1. Se4SnTi [C2/m, no. 12], ultrathin sheet, layer count 2: rVV10 energy of cleavage 0.42 J/m^2
2. AlSe (aluminium monoselenide) [P63mc, no. 186], ultrathin sheet, layer count 2: DFT (LDA) ionization energy 5.76 eV
3. Al5As25B5Ga13Si2 [P1, no. 1], pair in the far arrangement: vdW-DF-cx (remark: doubtful: it includes the strain energy of another functional's geometry) E(pair) − E(isolated defects) 0.242 eV
4. Ca2MnSe4Sn [P2/m, no. 10], O_i^{×}, 32 atoms per supercell, pure elements as reference: DFT (PBEsol) ΔE_f -1.22 eV
5. Ru2Pd2SbAs [P-4m2]: PET-OMAD-S (machine-learned potential) bulk modulus B_0 175 GPa
6. Al3AuCa3Ge2 [P31m, no. 157], Zn_Al, site fraction 1/9: PET-MAD-S 1.6 (machine-learned potential) substitution energy E_sub 0.09 eV
7. AgZn2Ga [R3m], (11-20) surface, 4.4 Å film: hybrid DFT (HSE06) (remark: doubtful: it includes the strain energy of another functional's geometry) surface energy γ 0.75 J/m^2
8. Co2La2Mg [C2/m, no. 12]: PET-OMat-S (machine-learned potential) mean atomic volume 22.2 Å^3/atom